Formula	Space group	Theory	Remark	Excess enthalpy over a mechanical mixture of P4/mmm HfZr₂Cu and P4/mmm HfTa₂Cu [meV/atom]
HfZrTaCu	I4/mmm	BEEF-vdW	doubtful: the cell and its end members may not have kept one structure	30.79